DFT results

TlFr4Br5 (I4) by HSE06 hybrid DFT (remark: doubtful) → CBM effective mass 1.01 m_e
Ga3Co2La3 (C2/m) by HSE06 hybrid DFT → calculated electronic band gap 0.00 eV
Mo3Ta3C4 (P4mm), neutral Ta on the Mo site (site 1 of 3), supercell size: 40 atoms, reference: pure elements by r2SCAN meta-GGA → E_f -0.68 eV
stannite SnCdCu2S4, Co-for-Sn substitution, substitution level 1/4 by HSE06 hybrid DFT (remark: doubtful: the moment doesn't fit the electron count, so bands are partly filled on this k-mesh) → calculated maximum gap around the Fermi energy 1.056 eV, calculated E_gap (HOMO-LUMO) 0.000 eV, total spin moment per cell 2.75 μ_B, largest atomic spin magnetic moment 2.395 μ_B; vs lab value: undoped SnCdCu2S4 (I-42m): optical gap = 1.37 eV
ordered Ga0.8Al0.2P0.2Sb0.8 (Imm2), (100)-oriented surface, 8.5 Å slab by r2SCAN meta-GGA → surface energy γ 0.60 J/m2
Pd by PBEsol+SOC → density of electronic states g(E) within roughly 0.4 eV on either side of the Fermi level 1.807 states/eV per atom
CdNi4Yb (F-43m) by r2SCAN meta-GGA → density of electronic states g(E) within roughly 0.4 eV on either side of the Fermi level 2.030 states/eV per atom, largest atomic spin magnetic moment 0.359 μ_B
Pu2Pd2In (P4/mbm) by PBEsol+SOC (remark: not the ground state) → density of electronic states g(E) within roughly 0.2 eV on either side of the Fermi level 2.781 states/eV per atom, largest atomic spin magnetic moment 4.685 μ_B, maximum absolute site-resolved orbital moment m_orb 2.697 μ_B
Li2HgSiSe4 (I-42m), (100) surface, 11.4 Å film by r2SCAN meta-GGA → E_vac − E_CBM 3.69 eV
Ru2Al2Ni (P4/m) by optB88-vdW (remark: doubtful: it includes the strain energy of another functional's geometry) → E_form -0.47 eV per atom
ordered Cd0.8Hg0.2Te (I-4m2) by MACE-MPA-0 (machine-learned potential) → G_Hill 12.30 GPa, aggregate Young's modulus Y (VRH) 32.90 GPa, single-crystal elastic constant C11 54.59 GPa, single-crystal elastic constant C12 17.74 GPa, single-crystal elastic constant C13 29.08 GPa, single-crystal elastic constant C33 42.73 GPa
Ni7Pt3 (C2/m) by MEAM (force field) → bulk modulus B_0 211 GPa
SrCa2Te3 (Immm), (010) surface, 16.1 Å film by HSE06 hybrid DFT → calculated direct gap E_g,dir 2.517 eV
NiBaF4 (Cmc21), (010)-oriented surface, 21.6 Å slab by HSE06 hybrid DFT → largest atomic spin magnetic moment 1.800 μ_B
Zn6NiMn (P4/mmm), Co-for-Ni substitution, substitution level 1/4 by r2SCAN meta-GGA → density of electronic states g(E) within roughly 0.4 eV on either side of the Fermi level 0.340 states/eV per atom, spin polarisation in the vicinity of the Fermi level -14.61 %, largest atomic spin magnetic moment 3.598 μ_B
AlZr4N2 (Cmcm), neutral O interstitial defect, periodic cell with 28 atoms by r2SCAN meta-GGA → largest host-atom relaxation distance 0.309 angstrom
Re6Cl17F (Cm) by HSE06 hybrid DFT → calculated maximum gap around the Fermi energy 1.503 eV, calculated E_gap (HOMO-LUMO) 1.503 eV
AlZnPdRh (P4mm), Fe-for-Rh substitution, substitution level 1/8 by r2SCAN meta-GGA → density of electronic states g(E) within roughly 0.4 eV on either side of the Fermi level 0.271 states/eV per atom
Fe2P-type Pd2Ge, Ag-for-Pd substitution (11-fold site), Ag doping level: 5.56% by HSE06 hybrid DFT → density of electronic states g(E) within roughly 0.4 eV on either side of the Fermi level 0.153 states/eV per atom
Zr2N2O (C2/m), (100)-oriented surface, 15.6 Å slab by HSE06 hybrid DFT → E_vac − E_CBM 2.16 eV
Al2GaSb3 (Cc), (010)-oriented surface, 19.5 Å slab by DFT (PBEsol) → E_vac − E_CBM 4.20 eV
Heusler AlCo2Nb (Fm-3m), neutral Co on the Nb site, periodic cell with 32 atoms by PBEsol+DMFT → largest local d moment surviving at long times in the paramagnet 1.720 μ_B, largest equal-time local magnetic moment of any d shell 1.923 μ_B
Li4NaNBr2 (R-3m), (11-20)-oriented surface, 7.6 Å slab by HSE12s (remark: doubtful: it includes the strain energy of another functional's geometry) → surface energy γ 0.27 J/m2
spinel MnLu2Se4, S-for-Se substitution, S doping level: 12.5% by PBEsol+DMFT → largest local d moment surviving at long times in the paramagnet 4.790 μ_B, largest equal-time local magnetic moment of any d shell 4.813 μ_B